PBE+D3(BJ) predicts that NbW3S5Te3 in Cm has a mean distance from W to its 3 nearest neighbours of 2.410 Å and a mean distance from Nb to its 3 nearest neighbours of 2.426 Å.